crystal & space group & theory & total magnetic moment per atom [μB per atom] \\
\hline
PdAs$_{2}$S$_{4}$ & P$\bar{3}$m1 & r2SCAN+rVV10 & 0.00 \\
CuCd$_{3}$O$_{4}$ & P$\bar{4}$m2 & r2SCAN+U & 0.00 \\